Calculated properties

* cubic SnO2 (Pa-3), Ni-on-Sn substitution (NiSn), 1 in every 16 substituted: HSE06 calculated largest gap near EF 2.585 eV, calculated HOMO-LUMO gap 2.585 eV [expt.: undoped SnO2 (rutile, P42/mnm): band gap = 3.5 eV]
* Ga2V2O7 (C2/m), (010) slab, 4.3 Å thick film: PBEsol+SOC net magnetization 0.18 μ_B/atom
* Cu2HgGeS3Te (Cm), (010) slab, 11.9 Å thick film: HISS+SOC calculated band gap 1.98 eV
* Ti2Nb3N5 (C2/m), (001) slab, 4.8 Å thick film: r2SCAN workfunction 3.42 eV
* BaRhPdSb2 (P4/nmm), (100) slab, 9.4 Å thick film: optB88-vdW DOS near EF (about ±0.2 eV) 0.708 states/eV per atom
* PtNi2Cu3 (R-3m), (0001) surface, 12.5 Å film: PBEsol DOS near EF (about ±0.2 eV) 0.967 states/eV per atom, largest atomic spin magnetic moment 0.486 μ_B
* CaCu2O3 (Pmmn), Sc-on-Cu substitution (ScCu), 25% Sc-doped: HSE06 (remark: doubtful) DOS near EF (about ±0.4 eV) 0.121 states/eV per atom
* ordered Ge0.6875Si0.3125 (R3m): r2SCAN lattice parameter a 3.955 Å, unit-cell edge length c 77.43 Å
* CoPtNi3Al5 (P4mm), neutral Co antisite on the Al site (CoAl) (site 5 of 5), 40-atom supercell: PBEsol DOS near EF (about ±0.4 eV) 0.561 states/eV per atom, spin polarization P close to the Fermi level -13.09 %, cell spin magnetic moment 1.078 μ_B, largest atomic spin magnetic moment 1.224 μ_B
* NiGa2O4 (I41/amd), Pb substituting for Ga, 1 in 8: PBEsol+DMFT maximum dynamically screened moment of a d shell in the paramagnetic state 1.939 μ_B, max. d-shell μ_inst 1.959 μ_B
* Mn5Si3-type Ti5Si3, Co-on-Si substitution (CoSi), 1 in every 12 substituted: HSE06 (remark: doubtful) substitutional energy 2.93 eV
* ordered In0.8Ga0.2P0.8Sb0.2 (Imm2), (100) slab, 8.4 Å thick film: PBEsol IP 4.60 eV